r2SCAN+rVV10//rev-vdW-DF2 gives MoO(NH)Cl* → MoONCl* + H* on the Mo/N-terminated β-Mo2N(001) surface (remark: this method puts whole depositions too far uphill) a ΔE of reaction with adsorbates at infinite separation of -0.22 eV. HSE06 on r2SCAN geometries gives an O atom (bonded to 2 In and 2 Zn; 2.88 Å from the defect) at an O vacancy (charge 0; the missing O was bonded to 1 In, 1 Ga and 2 Zn; nearest metals Zn at 1.8 Å, Ga at 1.9 Å, In at 2.0 Å, Zn at 2.5 Å and Zn at 3.7 Å) in amorphous InGaZnO4 (cooled at 270 K/ps) (remark: such values missed their lab check; a learned potential made the glass) an oxygen-17 quadrupolar coupling C_Q of 2.05 MHz. r2SCAN with HSE06 band edges gives H on N's site in GaAl7N8 (Cm) (an ordered alloy, on the 4b site with 3 Al + 1 Ga neighbours at a mean 1.90 Å) (remark: such peaks were too low in GaN) a vertical emission energy for radiative hole capture by the 0 state of 1.82 eV. r2SCAN-D4/SMD//B3LYP-D4 predicts that the aqueous cleavage of the Zr-O bond of Zr(OH)3-OZr(OH)3 (a cluster model of ZrO2) by HBr (3 further explicit waters, etchant at 1 mol/L, its parts already together, a path on which the metal first binds the new group) (remark: this method missed its lab check; includes the metal's uptake of water; the metal may hold too few waters; forms with a further bridge, which can be much lower, were left out) has a ΔG(separated reactants → reactant complex) at 25 °C of -88.1 kJ mol⁻¹, a ΔG‡(TS1) vs. separated reactants (Zr–Br formation, 25 °C) of -61.6 kJ mol⁻¹, a free energy at 25 °C of the intermediate with the bond unbroken and a new non-aqua ligand on the metal centre, relative to the isolated reactants of -100.1 kJ mol⁻¹, a ΔG of TS2 vs. separated reactants (Zr–O cleavage, 25 °C) of -54.9 kJ mol⁻¹ and a relative Gibbs energy of the post-reaction complex (25 °C, separated reactants as zero) of -64.0 kJ mol⁻¹.